We ran HSE06 hybrid DFT on Nb on Hf's site in monoclinic HfO2 (P21/c) (charge 0, spin 1/2, about C1 symmetry, nucleus: Hf with 7 O at 2.04 to 2.24 Å, 3.41 Å from the atom with the most spin) (remark: hardly checked against measurements for such a metal; the isotropic part lacks core polarization) and found that its ¹⁷⁷Hf HFC principal value Aii (lowest in magnitude) is 19.8 MHz, its hafnium-177 hyperfine interaction tensor eigenvalue with the middle absolute value is 20.6 MHz and its principal component of A(¹⁷⁷Hf) with the largest absolute value is 21.7 MHz.

When nitrogen substituting for oxygen adjacent to nitrogen substituting for oxygen in HfSiO4 (hafnium silicate) (I4_1/amd) (charge +1, spin 1/2, about C1 symmetry, nucleus: Hf with 7 O at 2.09 to 2.28 Å and 1 N at 2.39 Å, 3.27 Å from the atom with the most spin) is calculated with HSE06 hybrid DFT (remark: a lower, rearranged state exists; the isotropic part lacks core polarization), the ¹⁷⁷Hf HFC principal value Aii (lowest in magnitude) is 37.2 MHz, the hafnium-177 hyperfine interaction tensor eigenvalue with the middle absolute value is 37.6 MHz and the principal component of A(¹⁷⁷Hf) with the largest absolute value is 53.0 MHz.

We ran HSE06 hybrid DFT on lanthanum substituting for hafnium adjacent to an oxygen vacancy in ordered Hf0.5Zr0.5O2 (Pc) (polar orthorhombic phase, Hf and Zr in alternate (001) planes, charge -2, spin 1/2, on the O site with 2 Hf and 1 Zr at a mean 2.11 Å, about C1 symmetry, nucleus: Hf with 6 O at 2.06 to 2.27 Å, 3.36 Å from the atom with the most spin) (remark: hardly checked against measurements for such a metal; the isotropic part lacks core polarization) and found that its ¹⁷⁷Hf HFC principal value Aii (lowest in magnitude) is -20.0 MHz, its hafnium-177 hyperfine interaction tensor eigenvalue with the middle absolute value is -25.3 MHz and its principal component of A(¹⁷⁷Hf) with the largest absolute value is -29.0 MHz.